DFT results

Ga3Al4P7 [R3m], R3m order with 14% unlike pairs
functional: GFN1-xTB (tight binding)
ΔE relative to the R3m ordered structure (43% unlike pairs): 20.36 meV per atom